{"formula": "Hg2Mg3S4Se", "sg": "R3m", "xc": "HSE06", "theoretical minimum direct band gap [eV]": 1.117}
{"formula": "SnSi2Ge3(11-20) surface", "sg": "P3m1", "case": "4.0 Å film with H-terminated surfaces", "xc": "GGA-PBEsol", "theoretical minimum direct band gap [eV]": 1.984}